- trigonal SnP<sub>2</sub>O<sub>6</sub>F<sub>2</sub> in P-3, #147: LDA mean electron mass 0.97 m_e
- wolframite nickel tungstate, P = 4 GPa: r2SCAN mean electron mass 1.00 m_e
- orthorhombic chlorogermane in Cmc2<sub>1</sub>, #36, P = 2 GPa: rev-vdW-DF2 mean electron mass 0.48 m_e
- monoclinic Ag<sub>4</sub>Zn<sub>2</sub>TiGeTe<sub>8</sub> in C2, #5: r2SCAN mean electron mass 0.18 m_e